{"compound": "HfTaC₂", "space_group": "R3̄m, rhombohedral", "method": "r2SCAN+SOC", "remark": "doubtful: it includes the strain energy of another functional's geometry", "formation energy [eV per atom]": -0.98}
{"compound": "In6AlP3Sb4", "space_group": "Cm", "system": "Ti substituting for In (site 4 of 6), 1 in 18", "method": "DFT (LDA)", "remark": "doubtful: the moment doesn't fit the electron count, so bands are partly filled on this k-mesh", "calculated gap between filled and empty levels [eV]": 0.000}
{"compound": "TiIrO4", "space_group": "Cmmm", "system": "(100) surface, 9.6 Å film", "method": "DFT-PBEsol", "work function [eV]": 5.93}
{"compound": "4H-SiC", "space_group": "P63mc", "system": "(10-10) surface, 5.3 Å film, hydrogen-capped", "method": "HSE06@PBE", "ionization energy [eV]": 5.74}
{"compound": "In₃Ga₃Se₄Te₂", "space_group": "Cm, monoclinic", "system": "nanosheet, layer number N = 1", "method": "PBE+D3(BJ)", "electron effective mass [electron masses]": 0.17}
{"compound": "HfZrO4", "space_group": "Pmmn", "system": "(010) surface, 5.4 Å film", "method": "DFT-PBE", "ionization energy [eV]": 4.85}
{"compound": "AgHF₂", "space_group": "R3̄m, rhombohedral", "method": "DFT-PBEsol", "lattice constant a [Å]": 3.716, "lattice constant c [Å]": 13.93}
{"compound": "alpha-Ga₂O₃", "method": "PBE0@PBE", "calculated smallest direct gap [eV]": 4.884, "measured": "smallest direct gap 5.32 eV (corundum)"}
{"compound": "Sc₅In₂N₇", "space_group": "Immm, orthorhombic", "system": "Hg substitutional on In (Hg_In), 1 out of 4", "method": "PET-OMat-S (machine-learned potential)", "substitution energy [eV]": 2.94}
{"compound": "Pd₂LiBi", "space_group": "P4/mmm, tetragonal", "method": "DFT-PBEsol", "remark": "without LO-TO splitting", "highest zone-center phonon [cm⁻¹]": 379}
{"compound": "rutile-type MgH₂", "system": "Ga substitutional on Mg (Ga_Mg), 1 out of 16", "method": "mBJ", "net spin moment of the cell [μB]": 1, "largest spin moment on one atom [μB]": 0.343}
{"compound": "Mo₃WS₄Te₄", "system": "nanosheet", "method": "PET-MAD-S 1.6 (machine-learned potential)", "formation energy [eV per atom]": -0.53}
{"compound": "GaP", "system": "film, in (112̄0) orientation,, approx. thickness 8 Å, N instead of the outermost P", "method": "DFT-PBE", "ionization energy [eV]": 5.09}
{"compound": "wurtzite MgO (101̄0)", "space_group": "P6₃mc, hexagonal", "system": "5.7 Å thick film", "method": "PET-OMAD-S (machine-learned potential)", "surface energy [J/m²]": 1.37, "measured": "MgO (Fm-3m): mean surface energy 1 J/m² (298 K, in vacuum or inert gas)"}
{"compound": "V₂MnFe (110)", "space_group": "P4/mmm, tetragonal", "system": "8.0 Å thick film", "method": "optB88-vdW", "remark": "doubtful", "work function [eV]": 4.90}
{"compound": "A7 Sb", "system": "neutral Sb vacancy (V_Sb), 32-atom supercell", "method": "DFT-PBEsol", "remark": "doubtful", "density of states within about 0.4 eV of the Fermi level [states/eV per atom]": 0.329}